DFT results

Compound & Case & Functional & Remark & C_Q(¹⁷O) [MHz] \\
\hline
Ga-Zn-O in the amorphous phase (Ga:Zn at. ratio 1:1) & O atom (bonded to 1 Ga and 2 Zn; 3.90 Å from the defect) at interstitial H (charge +1; as a hydroxyl; nearest metals Ga at 2.4 Å, Ga at 2.4 Å, Zn at 2.5 Å, Zn at 2.6 Å and Zn at 2.9 Å) & LAK on r2SCAN geometries & such values missed their lab check; a learned potential made the glass; the sign means little, as η is near 1 & 4.09 \\